formula  space group  case  theory  remark  result
GaN6Sc4Y  Cm, no. 8  under biaxial strain of -0.5% in the (100) plane  PBEsol  -  harmonic average of the effective mass of holes over crystal directions 0.453 m_e; E_strain 0.867 meV per atom; average in-plane stress (tensile positive) -2.215 GPa
C6Si5Sn  P3m1, no. 156  -  PBE+D3  -  harmonic average of the effective mass of holes over crystal directions 0.622 m_e
ordered PbSe0.5Te0.5  P4/mmm, no. 123  ε_[110] = -0.75%, uniaxial  PBE  doubtful: the gap is so narrow that the bands may be inverted  harmonic average of the effective mass of holes over crystal directions 0.110 m_e
Ba3O9Ti2Zr  Cmmm, no. 65  uniaxially strained by +1.6% along [100], zero transverse strain  PW91  doubtful  harmonic average of the effective mass of holes over crystal directions 1.334 m_e